Calculated properties

[PET-OMat-S (machine-learned potential)] PbSnLa4O10 in P2/m, +4.5% uniaxial strain along [010]: volume = 14.4 Å3/atom
[LDA] FeCuLuBaO5 in P4mm (remark: not the ground state): magnetic moment = 0.44 Bohr magnetons per atom